Computed values

Gd6CoCl10 (space group P-1)
functional: a test of r2SCAN+rVV10's magnetic order (no splitting calculated)
mean altermagnetic splitting in HSE06: 0.000 eV